Calculated properties

ruthenium (space group P63/mmc), pair of substitutional Ti and P atoms on the Ru sublattice, cell with 96 lattice sites, actual separation 3.75 Å, nominal site separation 3.79 Å, 4 mutual host neighbours by DFT (r2SCAN) → shortest P-Ru interatomic distance 2.61 Å, P off-site displacement 0.05 Å